First-principles data

| formula | case | method | remark | result |
|---|---|---|---|---|
| F-modified Si(100) (13.5 F nm⁻² added to the bare p(2×2) buckled-dimer reconstruction) | one impact of a neutral 50 eV Ar atom, incident along the normal, on a line that passes 1.99 Å from F 0.9 Å above the top and 1.23 Å from F 0.2 Å below the top, slab at 0 K, depths below the host's highest atom, negative above it | r2SCAN molecular dynamics | one trajectory, not a mean | kinetic energy of the slab (at 22.5 fs) 5.49 eV; kinetic energy of the slab (at 27.5 fs) 10.83 eV; kinetic energy of the slab (at 83.5 fs) 18.16 eV; kinetic energy of the slab (at 226.3 fs) 13.45 eV; kinetic energy of the slab (at 445.3 fs) 9.69 eV; kinetic energy of the slab (at 697.3 fs) 7.08 eV |
| a regular Al-O bond near the interface of Al2O3 on As-terminated In0.5Ga0.5As(001) | 1.0 Å into the amorphous Al2O3 from interface 1, the upper As-terminated (001) face of In0.5Ga0.5As against Al2O3, total charge 0, reaction: Al-O + HCl → Al-Cl + H-O | HSE06 + transition-state theory with a kT/h prefactor | one path at one site in one model; the bonds that change differ from those named; an end point may not be fully relaxed; more than one step, with one saddle converged; not checked against measurements | log10 of the zero-point-corrected reverse rate per second (at 125 °C) -10.3; log10 of the zero-point-corrected reverse rate per second (at 400 °C) -0.6 |
| AlN(10-10), with one NH2 on each top Al and one H on each top N | band of the rock of NH2 bonded to Al (6 modes per cell) at the reacting site before the step N-H* + HfCl4 → N-HfCl3* + HCl, 0.9 nm² cell | HSE06-D3(BJ) | - | harmonic wavenumber (intensity-weighted mean) 742 cm-1 |
| reaction Mo(PhEt)2* → Mo(PhEt)* + PhEt* on Mo(110) | PhEt: ethylbenzene | harmonic transition-state theory on RPBE//rev-vdW-DF2 | an adsorbate's ring lies on the surface, and has nearly left its metal; the path may rise further; only an estimate, as no saddle converged | log10 of the backward rate constant in s⁻¹ (300 °C, per site at unit coverages) -20.1 |
| zinc-blende gallium arsenide | As-site vacancy neighboring a N atom occupying an As lattice site (V_As–N_As), total spin moment of 0 μB in the +3 charge state and 1 μB in the +2 charge state | DFT (r2SCAN) | one charge is never the lowest (negative U); one charge would lose its carrier to a band; such energies were too low in their lab check | vertical emission energy if radiative (electron capture at charge +3) 0.64 eV; vertical photoionization energy (hole release from charge +3) 0.31 eV |
| clean Si₀.₅Ge₀.₅(100) p(2×2) with asymmetric dimers | etch step CH3F(g) → CH3 (on 1 Ge) + F (on 1 Si) (CH3F breaking its C-F bond), simulation box with 1.22 nm² in-plane area | RPBE//r2SCAN+rVV10 | not checked against measurements; one random arrangement of the alloy | activation barrier (from the adsorbed state) 0.36 eV; transition-state energy (relative to the separated reactants) 0.53 eV; reverse barrier 2.93 eV; overall barrier (largest rise from any state to a later one) 0.53 eV |
| gaseous AuI2 | name: gold diiodide | binary-encounter-Bethe (BEB) theory on G0W0 levels//ωB97X-D3(BJ) | not checked against measurements | peak total electron-impact ionization cross section 17.3 Å²; electron energy at the peak of the ionization cross section 60 eV |
| a-SiO₂ slab with a surface OH concentration of 4.1 per nm² | reaction O-H* + O-GeBr3* → (O)2GeBr2* + HBr (later ligand exchange; following O-H* + GeBr4 → O-GeBr3* + HBr; the grafted Ge is bonded to one O of the surface), simulation box cross-sectional area: 1.45 nm2 | r2SCAN+rVV10 | one patch of a glass that a learned potential made | highest occupied level of the slab (after the step, with any gaseous product gone, relative to vacuum) -8.10 eV; lowest unoccupied level of the slab (after the step, with any gaseous product gone, relative to vacuum) -3.34 eV; change in the cell's outward dipole (after the step, with any gaseous product gone, from the surface before the step) -0.07 e Å |
| diffusion of the pair of substitutional S and a vacancy on Al sites along the coincidence interface of Al3Sc(111) with N-terminated wurtzite AlN(000-1) | lattices matched 4:13 by surface cells, in-plane rotation 13.9°, AlN lattice strained to fit by 3.2% and 3.2% | DFT-PBEsol | the same calculation in r2SCAN missed its lab check; an idealized interface | segregation energy from the same defect in bulk Al3Sc (negative if bound) -2.18 eV |
| tetragonal (P42/nmc) HfO2 with Y on 6.25% of the cation sites and V on 6.25% of the cation sites | stress-free, one quasi-random Hf28Y2V2O64 cell | HSE06 on r2SCAN+rVV10 geometries | not checked against measurements; the tetragonal cell is distorted, and is tetragonal only on average | highest filled level relative to the polar Pca21 phase's (aligned at the anions) -0.11 eV; lowest empty level relative to the polar Pca21 phase's (aligned at the anions) 0.63 eV |
| a-Al₂O₃ on a-InGa₃Zn₂O₈ | O atom (bonded to 2 Al at 1.76 to 1.86 Å and 1 Ga at 1.83 Å; 3.3 Å from the defect's centre; 0.1 Å into the amorphous Al2O3 from the interface) at an O vacancy with added NH (charge 0; 0.6 Å into the amorphous Al2O3 from the interface) in a stack | PBEsol ΔSCF on HSE06 geometries | atoms' shifts narrowly missed their lab check; one small model of the interface; includes a wider rearrangement of the stack | core-level O 1s binding-energy shift (relative to the same atom without the defect) 0.44 eV; initial-state part of the O 1s shift (relative to the same atom without the defect) 0.57 eV; final-state (screening) part of the O 1s shift (relative to the same atom without the defect) -0.13 eV |
| fluorinated monoclinic ZrO2(-111), with 18.0 F per nm² | band of the antisymmetric Zr-F stretch of F bonded to three Zr (mixed with the Zr-F stretch of F bonded to two Zr; one mode per cell), computational cell 1.3 nm² in area | r2SCAN+rVV10 | such values missed their lab check in r2SCAN+rVV10 | harmonic wavenumber 512 cm-1 |